DFT results

According to r2SCAN, orthorhombic NiZr₃H [Cmcm] has a shear modulus of 47 GPa and a Young's modulus of 126 GPa.